We ran RPBE on an isolated Mn adatom at a close-packed step edge of Ta(110) (remark: functionals disagree on its spin) and found that its adsorption energy difference between the foot of the step and the terrace (step minus terrace, negative if the step is favored) is -0.531 eV.

We ran PBEsol on a single Al adatom at a B-type step on Al(111) with Cu in every other edge site (remark: the added element's arrangement is assumed) and found that its adsorption energy difference between the foot of the step and the terrace (step minus terrace, negative if the step is favored) is -0.726 eV.

When a single Sb adatom at a B step (with a triangular microfacet) of Ag(111) is calculated with r²SCAN+rVV10, the adsorption energy difference between the foot of the step and the terrace (step minus terrace, negative if the step is favored) is -0.637 eV.

When a single Sb adatom at a B step (with a triangular microfacet) of Ti(0001) is calculated with PBEsol, the adsorption energy difference between the foot of the step and the terrace (step minus terrace, negative if the step is favored) is -0.587 eV.

When Rh/Pt(111) (single adatom, B step, triangular microfacet) is calculated with PBEsol (remark: functionals disagree on its spin), the adsorption energy difference between the foot of the step and the terrace (step minus terrace, negative if the step is favored) is -0.932 eV.

We ran RPBE on a single Cr adatom at a square-microfacet (A-type) step on the Rh(111) surface and found that its adsorption energy difference between the foot of the step and the terrace (step minus terrace, negative if the step is favored) is -0.885 eV.

When Au/Zn(0001) (single adatom, B step, triangular microfacet) is calculated with PBEsol (remark: the adatom is metastable, as it's lower once it enters or rearranges the surface), the adsorption energy difference between the foot of the step and the terrace (step minus terrace, negative if the step is favored) is -1.034 eV.

We ran RPBE on Co/Au(111) (single adatom, B step, triangular microfacet) and found that its adsorption energy difference between the foot of the step and the terrace (step minus terrace, negative if the step is favored) is -0.558 eV.